Calculated properties

According to r2SCAN+rVV10, BHS in R3m has a shear modulus of 30 GPa and a Young's modulus of 72 GPa.
According to r2SCAN+rVV10, caesium tantalate (CsTaO3) in P21/c, #14 has a shear modulus of 19 GPa and a Young's modulus of 50 GPa.
According to r2SCAN+rVV10, PbCd2Te4 in I-42m, #121 has a shear modulus of 9 GPa and a Young's modulus of 23 GPa.
At the r2SCAN level, Zr4Si4As2SeS in P4mm, #99 shows a shear modulus of 80 GPa and a Young's modulus of 198 GPa.
At the r2SCAN level, Zn16GaGe15N32 in P1, #1 shows a shear modulus of 95 GPa and a Young's modulus of 243 GPa.
At the r2SCAN level, FeIrO4 in Cmmm, #65 shows a shear modulus of 92 GPa and a Young's modulus of 242 GPa.
According to r2SCAN, SrZn2Si2 in I4/mmm, #139 has a shear modulus of 47 GPa and a Young's modulus of 116 GPa.
At the r2SCAN level, Zr2MoMnGe2 in P-4m2, #115 shows a shear modulus of 68 GPa and a Young's modulus of 177 GPa.
At the r2SCAN level, BaZn3Al2 in C2 shows a shear modulus of 33 GPa and a Young's modulus of 83 GPa.
At the r2SCAN level, barium bismuth oxide (BaBiO3) in P-1, #2 shows a shear modulus of 41 GPa and a Young's modulus of 105 GPa.
At the r2SCAN level, Zr5Si4 in Pnma shows a shear modulus of 85 GPa and a Young's modulus of 212 GPa.
According to r2SCAN, SrY3Si4 in P21/m, #11 has a shear modulus of 58 GPa and a Young's modulus of 139 GPa.
At the r2SCAN level, Ba6Ca6Mg(CO3)13 in R3, #146 shows a shear modulus of 29 GPa and a Young's modulus of 76 GPa.
At the r2SCAN level, W2AlB2 in I-4m2 shows a shear modulus of 174 GPa and a Young's modulus of 433 GPa.
At the r2SCAN level, B6O3N4 in P-62m, #189 shows a shear modulus of 59 GPa and a Young's modulus of 141 GPa.
At the r2SCAN level, Fe2TaGe in Fm-3m, #225 shows a shear modulus of 100 GPa and a Young's modulus of 256 GPa.